Computed values

Formula; System; Functional; Remark; Initial-state O 1s binding-energy shift (relative to its element's mean in the defect-free film) [eV]; Initial-state O 1s binding-energy shift (relative to the same atom without the defect) [eV]
low-density amorphous InGaZnO4 (4.75 g/cm³); "O atom (bonded to 1 Ga and 3 Zn; 2.97 Å from the defect) at an O vacancy (charge +2; the missing O was bonded to 1 In, 1 Ga and 1 Zn; nearest metals In at 2.3 Å, Zn at 2.4 Å, Ga at 2.7 Å, Zn at 2.9 Å and Zn at 3.5 Å)"; r2SCAN meta-GGA; "not checked against measurements; a learned potential made the glass; includes a lasting rearrangement of the glass; without the cell's charged background, about 0.2 eV higher per unit of positive charge; with the core hole its sign may differ"; 0.32; 0.46